Computed values

With r²SCAN+rVV10, we obtain for substitutional defect Ta_Mo in an unsupported 2H-MoS2 sheet one monolayer thick a stable charge state at midgap Fermi level of -1 e.